Simulation summary

the solution-phase reaction HF + Ga(OH)₂(OGaF₂(H₂O))(H₂O) → GaF₃(H₂O) + Ga(OH)₃(H₂O) (H2O solvent) (1 M undissociated species in pure water, implicit solvent only) was studied in LC-ωPBE-D3(BJ)/SMD//B3LYP-D4 (remark: checked against only a few measurements; the continuum hydrates HF too weakly), where its Gibbs energy of reaction at 25 °C equals 6.9 kJ/mol.

Within harmonic transition-state theory on RPBE//rev-vdW-DF2, the reaction C2* → 2 C* on Si-terminated ZrSi2(021) (axes c < a < b) (remark: a much lower path may exist) is found to have a log10 of the forward rate constant in s⁻¹ (200 °C) of -8.0, a log10 of the forward rate constant in s⁻¹ (300 °C) of -4.3, a log10 of the forward rate constant in s⁻¹ (400 °C) of -1.8 and a log10 of the backward rate constant in s⁻¹ (300 °C, per site at unit coverages) of -9.4.

Within ωB97M-V without VV10//ωB97X-D3(BJ), gaseous Ir(thd) (name: (2,2,6,6-tetramethyl-3,5-heptanedionato)iridium) is found to have a dipole moment of 2.20 D.

The silver interstitial in indium aluminum nitride InAl₇N₈ [Cm, No. 8] (chemically ordered alloy, elemental reservoirs (Δμi = 0 for all species)) was studied in rev-vdW-DF2 with HSE06 band edges (remark: a lower state may be missing; not checked against measurements), where its formation energy with Fermi level in mid gap equals 6.04 eV and its most stable charge with Fermi level in mid gap equals 1 e.

BaNb7O9 [P4/mmm] (r2SCAN structure) was studied in r²SCAN, where its ballistic conductance per area (across the (001) plane) equals 0.127 ×10¹⁵ S/m², its ballistic conductance per area (across the (100) plane) equals 0.339 ×10¹⁵ S/m², its ballistic conductance per area (across the (110) plane) equals 0.324 ×10¹⁵ S/m², its ballistic conductance per area (across the (101) plane) equals 0.323 ×10¹⁵ S/m² and its ballistic conductance per area (across the (111) plane) equals 0.318 ×10¹⁵ S/m².

The reaction O-[C5H13O2Si]* + HfI4 → O-HfI3* + [C5H13O2Si]I at a full inhibitor layer of trimethoxy(propyl)silane (bound by Si(nPr)(OMe)3 + H* → SiC5H13O2* + CH4O; 2.8 per nm²) on a-SiO₂ (4.1 OH/nm²) (1.45 nm² slab cell, gas phase at 10 Pa) was studied in transition-state theory on HSE06-D3(BJ)//r2SCAN+rVV10 (remark: not checked against measurements; a higher saddle may lie on the way; an unconfirmed saddle; one patch of a glass that a learned potential made; the separated products may be too high; the slab has a lower form; with estimated vibrations), where its log10 of the net rate per site in s⁻¹, ignoring competing reactions (150 °C) equals -26.7, its log10 of the net rate per site in s⁻¹, ignoring competing reactions (250 °C) equals -21.8 and its log10 of the net rate per site in s⁻¹, ignoring competing reactions (350 °C) equals -18.5.

Within r2SCAN+rVV10, polar orthorhombic (Pca21) Hf₀.₅Zr₀.₅O₂ with Sm on 12.5% of the cation sites and compensating vacancies on 3.12% of the O sites (cell and ions relaxed to zero stress, single Hf₁₄Zr₁₄Sm₄O₆₂ SQS cell) (remark: the polar phase is strongly distorted) is found to have an effective coordination number of O of 3.4 and a mean bond length of O of 2.153 Å.

An N atom (in C2H6N; bonded to 2 C, and to 2 Al of the surface) of the adsorbed product of the step SiMe3* → SiMe2* + Me* (earlier: SiMe3(NMe2) dissociates at its bond to NMe2) on bare Al(111) (coverage 0.91 per nm²) was studied in RPBE ΔSCF on r2SCAN+rVV10 geometries (remark: its lab check passed, but had no case like this; the product may have lower forms), where its core-level N 1s binding energy (from the Fermi level, calibrated to one measured line) equals 398.85 eV.

an adlayer of atomic F on Si-terminated PtSi(011) (axes b < a < c) (1.58 nm² cell) was studied in RPBE//rev-vdW-DF2 (remark: not checked against measurements; the surface itself rearranges; lies above a mixture of thinner and denser layers in rev-vdW-DF2; may be far too high, as forms that rebuild the surface were set aside), where its mean formation energy per adsorbate (7.6 per nm², against F2(g)) equals -3.85 eV.

Within LAK on r2SCAN geometries, 4.5×10²⁰ cm⁻³ As-doped SiC (polytype 3C, F-43m, C-site dopant fraction 0.926%) (regularly spaced neutral dopants, constrained to the pristine r2SCAN cell, no SO coupling) (remark: not checked against measurements) is found to have a shift of the valence band edge on doping (aligned at the host's cores) of 0.009 eV, a spectral weight kept by the valence band edge of 97 %, a share of the valence band edge on As of 1.9 %, a shift of the conduction band edge on doping (aligned at the host's cores) of -0.058 eV, a spectral weight kept by the conduction band edge of 99 % and a share of the conduction band edge on As of 0.9 %.

the aqueous half-reaction [MoOF3(OH)2]²⁻ + H⁺ + e⁻ ⇌ [MoF3(OH)3]²⁻ was studied in ωB97M-V/C-PCM//B3LYP-D4 with no outer waters (remark: the same calculation in ωB97M-V/SMD missed its lab check; a species may have a lower form), where its standard reduction potential vs SHE equals -0.33 V.

Within ωB97M-V without VV10//ωB97X-D3(BJ), gaseous MoCp(allyl)(CO) (name: (allyl)(carbonyl)(cyclopentadienyl)molybdenum) (remark: not checked against measurements; a ground state's spin is unsure) is found to have a mean static electronic polarizability of 21.1 Å³.

Within r²SCAN, an O atom (bonded to 1 In and 2 Zn; 2.81 Å from the defect) at an O vacancy holding one H (charge +1; as H on metal; the missing O was bonded to 3 In and 1 Ga; nearest metals In at 2.2 Å, Ga at 2.3 Å, In at 2.3 Å, In at 2.7 Å and Ga at 3.6 Å) in amorphous InGaZnO₄ (remark: such values missed their lab check; a learned potential made the glass) is found to have a quadrupole coupling C_Q of ¹⁷O of -3.68 MHz and a field-gradient asymmetry η of 0.78.

a stack of α-In2Se3-type In2S3 (fourfold side up), α-In2Se3-type In2S3 (fourfold side down) and α-In2Se3-type In2S3 (fourfold side up) (bottom to top) in AcBbA BcCaB CbAaC stacking (sites lettered from the bottom, anions in capitals) was studied in rev-vdW-DF2 with spin-orbit coupling (remark: not checked against measurements), where its share of the conduction band minimum on layer 2 from the bottom equals 46 % and its share of the conduction band minimum on layer 3 from the bottom equals 17 %.

Within r²SCAN, wurtzite-type AlN with magnesium substituted on 25% and tungsten on 8.33% of the cation sites (cell and ions relaxed to zero stress, single Al₃₂Mg₁₂W₄N₄₈ SQS cell) is found to have a longitudinal sound speed along c at open circuit of 8.41 km/s.

Li_i at the (0001) single Shockley SF (4,2) in silicon carbide [P6₃mc, No. 186] (6H polytype, Zhdanov symbol read towards the Si-terminated face, charge state q = +1) was studied in r²SCAN, where its Bader charge of Li (on the lowest site in or beside the fault) equals 0.81 e, its distance from Li to its nearest atom (on the lowest site in or beside the fault) equals 1.888 Å, its Bader charge of Li (far from the fault) equals 0.81 e and its distance from Li to its nearest atom (far from the fault) equals 1.889 Å.

Within rev-vdW-DF2, CCHCHCCCHO adsorbed on Ir(211) (remark: this method missed its lab check) is found to have a formation energy (against CH4(g), H2O(g) and H2(g)) of 6.09 eV.

An O atom (bonded to 2 In and 2 Zn; 2.89 Å from the defect) at an O vacancy holding one H (charge -1; as H on metal; the missing O was bonded to 2 In and 2 Zn; nearest metals Zn at 1.8 Å, In at 2.0 Å, In at 2.3 Å, Zn at 2.4 Å and Zn at 3.3 Å) in indium zinc oxide (amorphous, 1 In per 3 Zn) was studied in r²SCAN (remark: not checked against measurements; a learned potential made the glass; it may ionize in a larger cell; metals trap two of the electrons, and in HSE06 such forms are almost never as stable as charge +1; without the cell's charged background, about 0.2 eV higher per unit of positive charge; with the core hole its sign may differ), where its initial-state O 1s binding-energy shift (relative to its element's mean in the defect-free film) equals -0.03 eV and its initial-state O 1s binding-energy shift (relative to the same atom without the defect) equals -0.12 eV.

the dissociative attachment process e + PdI₂ → I⁻ + PdI in the gas phase was studied in CCSD(T)//ωB97X-D3(BJ) (remark: not checked against measurements), where its thermochemical threshold energy at 0 K equals -1.22 eV.

Within ωB97M-V/SMD//B3LYP-D4, the second transition state in the aqueous cleavage of the Si-O bond of Si(OH)2-O in the ring Si(OH)2O(SiH2O)3 (a cluster model of SiO2) by H3PO4 (3 further explicit waters, etchant at 1 mol/L, associative path; at this point: H transfer) is found to have a Si-O Wiberg bond order (bond to the leaving group) of 0.43, an intrinsic atomic orbital charge on the central Si of 1.86 e and an intrinsic atomic orbital charge on the leaving O of -0.91 e.

Within harmonic transition-state theory on optB88-vdW//rev-vdW-DF2, the reaction Rh(EtCp)* + H* → Rh* + EtCpH* on Rh(211) (EtCpH: 1-ethylcyclopentadiene) (remark: the same calculation in rev-vdW-DF2 missed its lab check on barriers; the saddle is only one stage's, and another may be higher; DFT didn't follow the whole path; the saddle is mainly another motion than the bond's breaking) is found to have a log10 of the forward rate constant in s⁻¹ (200 °C, per site at unit coverages) of -0.4, a log10 of the forward rate constant in s⁻¹ (300 °C, per site at unit coverages) of 1.8, a log10 of the forward rate constant in s⁻¹ (400 °C, per site at unit coverages) of 3.3 and a log10 of the backward rate constant in s⁻¹ (300 °C, per site at unit coverages) of 6.1.

The recoil ejection of O from the surface of pristine (100) facet of MgO (outermost O atom with 5 O-Mg bonds to the surface, recoil along the outward surface normal, 1.41 nm² cell, 0 K) was studied in r2SCAN+rVV10 on r2SCAN geometries (remark: not checked against measurements), where its frozen-atom removal energy (to take neutral O far away with every atom frozen) equals 9.58 eV.

Within RPBE//r2SCAN+rVV10, the reaction Hf* + THF(g) → Hf(THF)* at a top Hf atom (originally bonded to 4 O and 3 Cl) on chlorinated (1̄11)-oriented slab of monoclinic HfO₂ with 9.2 × 10¹⁴ chlorine atoms per cm² (1.31 nm² slab cell) (remark: not checked against measurements; includes the strain of a crowded layer; may include a rearrangement of the surface) is found to have a reaction energy of the ligand's uptake of -2.72 eV.

the transition state in the aqueous cleavage of the Ge-H bond of Ge(SiH3)3-H (a cluster model of SiGe) by HF (3 further explicit waters, etchant at 1 mol/L, direct path with no adduct; at this point: Ge-F forms, Ge-H breaks and H transfer) was studied in B3LYP-D4/C-PCM, where its Ge-H distance (bond to the leaving group) equals 1.787 Å, its magnitude of the imaginary frequency equals 1021 cm-1, its Ge-F distance (forming bond) equals 2.127 Å and its angle between the forming bond and the bond to the leaving group equals 178 degrees.

Within r2SCAN-D4/SMD//B3LYP-D4, the aqueous cleavage of the Si-Si bond of Si(OH)3-SiH3 (a cluster model of silicon) by HF with HCl (3 further explicit waters, etchant at 1 mol/L, its parts already together, associative path) (remark: this method missed its lab check) is found to have a Gibbs energy barrier at 25 °C (largest rise from the reactants or any minimum reached first) of 92.6 kJ/mol and a log10 of the Eyring rate per bond in s⁻¹ (25 °C, 1 mol/L of preassociated etchant) of -3.4.

the CF₃CHF⁻ + H dissociation channel of electron attachment to an isolated CH₂FCF₃ molecule (parent molecule: 1,1,1,2-tetrafluoroethane) was studied in r2SCAN-D4//ωB97X-D3(BJ) (remark: not checked against measurements), where its thermochemical threshold energy at 0 K equals 2.79 eV.

aqueous [TaO(C2H4NO2)(OH)2(H2O)] (octahedral, singlet, ligand bound by 1 amine N and 1 carboxyl O; ligand, in any protonation state: glycinate) was studied in ωB97M-V/SMD//B3LYP-D4 with 12 explicit outer waters, where its total intrinsic atomic orbital charge on the outer waters equals -0.07 e.

A pair made of the zinc vacancy and an indium substitutional on zinc in zinc(II) oxide (charge 0, spin 1/2, about C1 symmetry, nucleus: Zn with 4 O at 1.93 to 2.00 Å, 2.0 Å from the atom with the most spin) was studied in HSE (remark: the isotropic part lacks core polarization), where its principal ⁶⁷Zn hyperfine value (smallest in size) equals -16.5 MHz, its principal ⁶⁷Zn hyperfine value (middle in size) equals -17.4 MHz and its principal ⁶⁷Zn hyperfine value (largest in size) equals -22.1 MHz.

Within r2SCAN-D4/SMD//B3LYP-D4, the hydrolysis of the Si–H bond of the silicon cluster model SiH(SiH₃)₂-H in water (model with 4 extra explicit waters, reacting associatively in pure water) (remark: this method missed its lab check) is found to have a Gibbs energy barrier at 25 °C (largest rise from the reactants or any minimum reached first) of 105.2 kJ/mol and a log10 of the Eyring rate per bond in s⁻¹ (25 °C, in pure water) of -5.6.

an adatom of K on free-standing monolayer 1T-SnS2 was studied in r2SCAN+rVV10, where its most stable charge with Fermi level in mid gap equals 1 e.

Within ωB97X-D3(BJ), the transition state for the gas-phase ligand-exchange reaction TiI₄ + SiH₂Cl₂ → TiHI₃ + SiHCl₂I (via the spin-singlet route) is found to have a magnitude of the imaginary frequency of 62 cm-1, a Ti-Si distance (additional bond between the two reactants) of 3.16 Å, a Ti-Si Mayer bond order (additional bond between the two reactants) of 0.20 and a total Hirshfeld charge on the first reactant's atoms of 0.14 e.

polar orthorhombic (Pca21) Hf₀.₅Zr₀.₅O₂ with La on 6.25% of the cation sites and compensating vacancies on 1.56% of the O sites ((001) film, 0% biaxial strain, Hf₁₅Zr₁₅La₂O₆₃ SQS cell, single domain, axis 1 = long axis, axis 3 ∥ P (fluorite reference)) was studied in r2SCAN+rVV10, where its clamped-ion piezoelectric constant e33 equals 0.60 C/m², its internal-strain part of the piezoelectric constant e33 equals -2.13 C/m² and its clamped-ion elastic constant C33 equals 422 GPa.